Calculations on Li3RhF6 in R-3 with DFT-r2SCAN yield an electron DOS effective mass of 16 m₀, an effective conduction band density of states (300 K) of 1.7e+21 cm^-3, a ΔE to next CB of 0.00 eV, a mh* of 23 m₀, a density-of-states mass md* for holes of 26 m₀ and a Nv at room temperature of 3.3e+21 cm^-3.